compound & symmetry & method & remark & excess enthalpy over a mechanical mixture of C2/m In$_2$GaSb$_3$ and C2/m In$_2$GaP$_3$ [meV atom⁻¹] \\
\hline
Ga2 In4 P1 Sb5 & C2 & rMS-RPBEl & doubtful: it includes the strain energy of another functional's geometry & 2.806 \\